DFT results

w-aluminum nitride, zinc-hafnium pair (Zn_Al–Hf_Al), charge -1, spin 1/2, about Cs symmetry, nucleus: Al with 4 N at 1.87 to 1.90 Å, 5.28 Å from the atom with the most spin by DD-PBE0 on HSE06 geometries => ²⁷Al C_Q 2.01 MHz, site spin magnetisation (Voronoi-cell integration) 0.008 electrons